DFT results

Within PBEsol, tetragonal hafnium tantalum carbide HfTaC₂ (space group P4̄m2) is found to have an elastic Debye temperature θ_D of 346.9 K.

Within PBEsol, rhombohedral indium gallium sulfide InGaS₃ (space group R3c) is found to have an elastic Debye temperature θ_D of 282.4 K.

orthorhombic ordered AlP₀.₅As₀.₅ (space group Pmn2₁) was studied in PET-OMat-S (machine-learned potential), where its elastic Debye temperature θ_D equals 449.2 K.

tetragonal PdPt intermetallic (space group P4/mmm) (with the lattice vectors of NiPt) was studied in PBEsol, where its elastic Debye temperature θ_D equals 371.4 K.

Within PET-OMat-S (machine-learned potential), orthorhombic ZrAlPb₂ intermetallic (space group Pmma) is found to have an elastic Debye temperature θ_D of 123.6 K.

orthorhombic Ga₂AlPAs₂ (space group Imm2) was studied in PET-OMat-S (machine-learned potential), where its elastic Debye temperature θ_D equals 364.2 K.

Within LDA, trigonal indium aluminum antimonide In₂AlSb₃ (space group P3m1) is found to have an elastic Debye temperature θ_D of 227.3 K.

Within PBEsol, Ru2FeSn (space group Fm-3m) is found to have an elastic Debye temperature θ_D of 406.8 K.